Ru_ML/Mo(110) (pseudomorphic)
functional: r2SCAN+rVV10
remark: the added element's arrangement is assumed
first moment of the d-projected DOS of top-layer Ru, relative to the Fermi level: -1.28 eV

W(110) surface alloy with 25 at.% Ru in the outermost layer
functional: r2SCAN+rVV10
remark: the added element's arrangement is assumed
first moment of the d-projected DOS of top-layer Ru, relative to the Fermi level: -1.54 eV
first moment of the d-projected DOS of top-layer W, relative to the Fermi level: -0.11 eV